Simulation summary

K2Si4O9 in P63/m; HSEsol; theoretical least direct gap: 6.99 eV; density: 3.13 g/cm³; energy above competing phases: -11 meV/atom [measured: K2Si4O9 (phase not stated): density = 2.335 g/cm³]
Be7H4Te5 in P3, no. 143; r²SCAN+rVV10; density: 4.24 g/cm³; energy above competing phases: 13 meV/atom; cohesive energy: 3.38 eV/atom
Pb2HfO6 in P42/mnm; r²SCAN+rVV10; volume: 13.4 Å³/atom
ZnIn4As4Te in Cc; r²SCAN; volume: 28.5 Å³/atom
AlAgSiO4 in R3c, no. 161; r²SCAN; electron self-trapping energy: 1.03 eV; depth of the self-trapped electron's level: 2.81 eV; depth of the level of an electron self-trapped on Ag: 2.81 eV
lithium iridium germanide (Li2IrGe) in F-43m, no. 216; GGA-PBEsol; bulk modulus: 117 GPa
MnCoSr2Si2O10 in P-1, no. 2; r²SCAN; formation energy: -2.58 eV/atom
Eu3GaO in Pm-3m; r²SCAN; density: 7.43 g/cm³; energy above competing phases: 25 meV/atom; cohesive energy: 3.89 eV/atom; states at Fermi level: 1.71 per eV per atom
gallium aluminum nitride (GaAl3N4) in Cm, no. 8, copper interstitial; the study of a defect (r²SCAN, against HSE06's band edges); defect's formation energy in mid-gap, under the growth that favours it: 4.80 eV; mid-gap cost of interstitial Cu from its element: 4.75 eV
Ir2Si in P2/m, (10-1) surface; r²SCAN; surface energy: 1.97 J/m2
Sn2Ge2Te2SeS (013) surface in Pmc2_1, no. 26; r²SCAN+rVV10 (remark: may be polar); surface energy: 0.42 J/m2
Ga3Na3As4O12 in I-43d, no. 220, neutral missing gallium atom; r²SCAN; change of the net moment by a vacancy: 3 μB
ZnGe2I6 in P-3m1, no. 164, start: r²SCAN; G0W0 from r²SCAN; least direct gap by G0W0 from r2SCAN: 3.24 eV; excess of the least direct gap over the band gap by G0W0 from r2SCAN: 0.58 eV
GeWO4 in P2_13, no. 198; r²SCAN; bulk modulus: 13 GPa
CaBaGeO4 in Pnma, no. 62; r²SCAN+rVV10; formation energy: -2.79 eV/atom
niobium sulfide (Nb5S2) in I4/mmm, no. 139; r²SCAN+rVV10; shear modulus: 37 GPa; Young's modulus: 99 GPa
tin sulfide (SnS2) in R-3m, no. 166; r²SCAN+rVV10; density: 4.34 g/cm³; energy above competing phases: -84 meV/atom; cohesive energy: 3.73 eV/atom [measured: SnS2 (P-3m1): density = 4.5 g/cm³ (288 to 298 K), cohesive energy = 3.49 eV per atom (heats of formation)]
intermetallic NiPt (111) surface in Fd-3m, no. 227; r²SCAN (remark: on the Ni3Pt side of (111), with the saddle 0.16 eV below the gas); barrier to splitting gaseous H2O in r2SCAN: 0.00 eV
barium cerium titanium nitride (BaCeTiN3) in P2_1/c, no. 14; r²SCAN (remark: the magnetic order is undecided); magnetic moment: 0.17 μB/atom
VTiB2C in R-3m, no. 166; DFT-LDA; bulk modulus: 303 GPa
Mg4Li4Ge3Se12 in Pc, no. 7; r²SCAN; density: 3.73 g/cm³; energy above competing phases: 15 meV/atom; cohesive energy: 3.42 eV/atom
Ac4O5S in P-3m1; r²SCAN+rVV10; shear modulus: 45 GPa; Young's modulus: 117 GPa
nickel iridium silicide (NiIr3Si4) in P2_1/m, no. 11; r²SCAN; volume: 13.8 Å³/atom
SF8 (010) surface in C2/c, no. 15; r²SCAN+rVV10; surface energy: 0.09 J/m2
TiLi2TeO6 in Pnn2, no. 34; r²SCAN; magnetic moment: 0.00 μB/atom
cesium mercury bromide (CsHgBr3) in Pm-3m, no. 221; r²SCAN+rVV10; shear modulus: 12 GPa; Young's modulus: 31 GPa
ScRh2In in Fm-3m, neutral In vacancy; r²SCAN; change of the net moment by a vacancy: 0.00 μB
barium strontium vanadium oxide (Ba2Sr3V3O13) in P-1, no. 2; r²SCAN+U; density: 4.44 g/cm³; energy above competing phases: 4 meV/atom
gallium hafnium selenide (GaHfSe3) in P-3m1, no. 164; r²SCANh; volume: 26.2 Å³/atom
Mg4CdO5 in I4/m; a search for surface states (r²SCAN) (remark: may differ on a face or cut of like energy); theoretical semilocal surface band gap: 2.60 eV
intermetallic MnRhBi3 in Cmmm, no. 65; r²SCAN+rVV10; magnetic moment: 0.00 μB/atom
molybdenum nickel boride (MoNiB) in Pnma, no. 62, (210) surface plane, spin polarization neglected; r²SCAN; surface energy: 2.89 J/m2